Simulation summary

CaLaZn4 (F-43m)
functional: HSE06 hybrid DFT
average DOS within approximately ±0.2 eV of the Fermi level: 0.385 states/eV per atom

ZrMo2SiC4 (P3m1), +1% biaxial strain in the (10-10) plane
functional: DFT-LDA
average DOS within approximately ±0.2 eV of the Fermi level: 0.346 states/eV per atom

Ti2TaS5Se (P3m1), P = 6 GPa
functional: HSE06+D3(BJ)
average DOS within approximately ±0.2 eV of the Fermi level: 0.226 states/eV per atom

Pd2AuSn (Fm-3m)
functional: r²SCAN+SOC
average DOS within approximately ±0.2 eV of the Fermi level: 0.375 states/eV per atom

YAlGe (P-6m2)
functional: DFT (PBEsol)
average DOS within approximately ±0.2 eV of the Fermi level: 0.180 states/eV per atom
Fermi velocity averaged over the Fermi surface: 4.466 10⁵ m/s
orientationally averaged unscreened plasma frequency: 2.374 eV
free-carrier plasma energy in the c direction: 2.344 eV
directionally averaged resistivity–mean free path product: 49.85 10⁻¹⁶ Ω m²
resistivity–mean free path product in the basal plane: 49.90 10⁻¹⁶ Ω m²

MoNiSi2 (P4/nmm)
functional: HSE06 hybrid DFT
average DOS within approximately ±0.2 eV of the Fermi level: 0.166 states/eV per atom
G_Hill: 127.4 GPa
Young's modulus (Voigt–Reuss–Hill average): 319.1 GPa
elastic tensor component C11: 355.7 GPa
elastic tensor component C12: 167.4 GPa
elastic tensor component C13: 138.1 GPa

VTi3C2N2 (P4/mmm)
functional: MN15-L
average DOS within approximately ±0.2 eV of the Fermi level: 0.375 states/eV per atom

Zr2RuIn (P4/mmm), P = 8 GPa
functional: TPSS
average DOS within approximately ±0.2 eV of the Fermi level: 0.777 states/eV per atom
Fermi velocity averaged over the Fermi surface: 2.823 10⁵ m/s

Zr2Co2Ag (Immm)
functional: TM
average DOS within approximately ±0.2 eV of the Fermi level: 0.701 states/eV per atom
spin polarization near the Fermi level: 6.82 %
maximum local spin moment: 0.606 μB

ScAuAg2 (I4/mmm)
functional: DFT (PBEsol)
average DOS within approximately ±0.2 eV of the Fermi level: 0.394 states/eV per atom
Fermi velocity averaged over the Fermi surface: 5.422 10⁵ m/s
G_Hill: 45.47 GPa
Young's modulus (Voigt–Reuss–Hill average): 121.4 GPa
elastic tensor component C11: 161.8 GPa
elastic tensor component C12: 109.4 GPa

Cu2AgAlS4 (I-42m)
functional: DFT-LDA
average DOS within approximately ±0.2 eV of the Fermi level: 0.687 states/eV per atom

Ni3Sn (P63/mmc), -1.6% biaxial strain in the (10-10) plane
functional: r2SCAN meta-GGA
average DOS within approximately ±0.2 eV of the Fermi level: 0.559 states/eV per atom
total energy per atom referenced to zero strain: 6.851 meV atom⁻¹
mean in-plane normal stress in the tension-positive convention: -5.607 GPa

LaRu2GeSi (I4mm)
functional: vdW-DF3-opt2
average DOS within approximately ±0.2 eV of the Fermi level: 0.448 states/eV per atom

BaIn2H2 (P-3m1)
functional: HSE06 hybrid DFT
average DOS within approximately ±0.2 eV of the Fermi level: 0.031 states/eV per atom
G_Hill: 30.61 GPa
Young's modulus (Voigt–Reuss–Hill average): 71.29 GPa
elastic tensor component C11: 99.65 GPa
elastic tensor component C12: 24.15 GPa
elastic tensor component C13: 13.87 GPa

SrAg2PbS4 (I-42m), +0.75% [100] uniaxial strain
functional: DFT (PBEsol)
average DOS within approximately ±0.2 eV of the Fermi level: 0.533 states/eV per atom
total energy per atom referenced to zero strain: 0.324 meV atom⁻¹
tension-positive uniaxial stress: 0.608 GPa

Pd3Ga2B (Pmm2)
functional: HISS+SOC
average DOS within approximately ±0.2 eV of the Fermi level: 0.253 states/eV per atom

merenskyite (PdTe2), -1.5% [0001] uniaxial strain
functional: TM
average DOS within approximately ±0.2 eV of the Fermi level: 0.486 states/eV per atom
Fermi velocity averaged over the Fermi surface: 6.514 10⁵ m/s
total energy per atom referenced to zero strain: 0.840 meV atom⁻¹
tension-positive uniaxial stress: -0.676 GPa

La2CoSn (R3m)
functional: AM05
remark: doubtful: the average over energy may be far from the value at the Fermi level itself, and can even change the other way
average DOS within approximately ±0.2 eV of the Fermi level: 0.951 states/eV per atom

BaAg2PtAu (I4mm), cell parameters taken from BaMg2PtAu
functional: r2SCAN meta-GGA
average DOS within approximately ±0.2 eV of the Fermi level: 0.332 states/eV per atom
orientationally averaged unscreened plasma frequency: 4.292 eV
ab-plane unscreened plasma frequency: 3.879 eV
free-carrier plasma energy in the c direction: 5.017 eV
directionally averaged resistivity–mean free path product: 19.75 10⁻¹⁶ Ω m²
resistivity–mean free path product in the basal plane: 24.65 10⁻¹⁶ Ω m²

VTiSiC3 (P3m1), P = 1.5 GPa
functional: r²SCAN+D3(BJ)-ATM
average DOS within approximately ±0.2 eV of the Fermi level: 0.394 states/eV per atom

Ti5In (P-62m), (0001)-plane biaxial strain: +0.5%
functional: r2SCAN meta-GGA
average DOS within approximately ±0.2 eV of the Fermi level: 0.821 states/eV per atom
total energy per atom referenced to zero strain: 0.631 meV atom⁻¹
mean in-plane normal stress in the tension-positive convention: 1.150 GPa

W2MoPt (Pmmm)
functional: OFR2
average DOS within approximately ±0.2 eV of the Fermi level: 0.806 states/eV per atom
Fermi velocity averaged over the Fermi surface: 4.202 10⁵ m/s

TaW (Fd-3m)
functional: r2SCAN meta-GGA
average DOS within approximately ±0.2 eV of the Fermi level: 0.716 states/eV per atom
Fermi velocity averaged over the Fermi surface: 6.685 10⁵ m/s
G_Hill: 78.22 GPa
Young's modulus (Voigt–Reuss–Hill average): 213.2 GPa
elastic tensor component C11: 385.3 GPa
elastic tensor component C12: 196.6 GPa

Fe6ZnGe (P4/mmm), +1.6% equibiaxial strain in (001), other strain components zero
functional: OFR2
average DOS within approximately ±0.2 eV of the Fermi level: 0.438 states/eV per atom
spin polarization near the Fermi level: -52.72 %
maximum local spin moment: 2.545 μB

Hf4N (Pm-3m), -2.25% [001] uniaxial strain
functional: SCAN+rVV10
average DOS within approximately ±0.2 eV of the Fermi level: 0.820 states/eV per atom
total energy per atom referenced to zero strain: 5.239 meV atom⁻¹
tension-positive uniaxial stress: -4.726 GPa

MgAl8 (I4/mmm)
functional: PBEsol+D3(BJ)
remark: doubtful
average DOS within approximately ±0.2 eV of the Fermi level: 0.358 states/eV per atom

YRuIr (Imma), (001)-plane biaxial strain: +3%
functional: r2SCAN meta-GGA
average DOS within approximately ±0.2 eV of the Fermi level: 0.968 states/eV per atom
total energy per atom referenced to zero strain: 20.27 meV atom⁻¹
mean in-plane normal stress in the tension-positive convention: 5.997 GPa

Y3Au2Ga (P4/mmm), +1.5% uniaxial strain along [100]
functional: HSE12s+SOC
average DOS within approximately ±0.2 eV of the Fermi level: 0.464 states/eV per atom
total energy per atom referenced to zero strain: 1.479 meV atom⁻¹
tension-positive uniaxial stress: 1.215 GPa

LaScGa4 (P6/mmm)
functional: r²SCAN+SOC
average DOS within approximately ±0.2 eV of the Fermi level: 0.573 states/eV per atom

Cs2NaZnF6 (Fm-3m), at 16 GPa
functional: r2SCAN meta-GGA
remark: doubtful: the average over energy may be far from the value at the Fermi level itself, and can even change the other way
average DOS within approximately ±0.2 eV of the Fermi level: 1.036 states/eV per atom

BaPdAsO6 (P312)
functional: HSE06 hybrid DFT
average DOS within approximately ±0.2 eV of the Fermi level: 0.440 states/eV per atom

W2Ru (Cmmm)
functional: DFT (PBEsol)
average DOS within approximately ±0.2 eV of the Fermi level: 0.784 states/eV per atom